Calculated properties

* BN (space group P-6m2): LDA (remark: doubtful: it includes the strain energy of another functional's geometry) formation energy -1.55 eV per atom; vs experimental value: BN (phase not stated): formation enthalpy = -60.7 kcal/mol, or -1.32 eV/atom (powder, 298 K, combustion calorimetry)
* ZrTiN2 (space group P4/mmm): PBE formation energy -1.67 eV per atom
* Sr2CuBiO6 (space group Fm-3m): PBE (remark: doubtful: it includes the strain energy of another functional's geometry) formation energy -1.51 eV per atom
* Co5Ni3Si2Ge2 (space group Pmm2): AM05 (remark: doubtful: it includes the strain energy of another functional's geometry) formation energy -0.39 eV per atom